First-principles data

[HSE06 on r2SCAN geometries] amorphous InGaZnO4 (cooled at 3 K/ps), O atom (neighbours Ga at 1.80 Å (which has 2 O), Ga at 1.87 Å (4 O), In at 2.24 Å (6 O); 2.74 Å from the defect) at an O vacancy holding one H (charge 0; as H on metal; the missing O was bonded to 2 In and 1 Ga; nearest metals Ga at 1.7 Å, In at 2.0 Å, In at 2.4 Å, Ga at 3.3 Å and Zn at 3.4 Å) (remark: not checked against measurements; a learned potential made the glass; it may ionize in a larger cell; this form is never the stable one in HSE06): oxygen-17 isotropic hyperfine coupling (HFC) = -15.4 MHz, ¹⁷O hyperfine coupling Axx (smallest-magnitude principal value) = -3.8 MHz, ¹⁷O hyperfine principal value (intermediate in magnitude) = -4.0 MHz, ¹⁷O hyperfine tensor eigenvalue of greatest magnitude = -38.4 MHz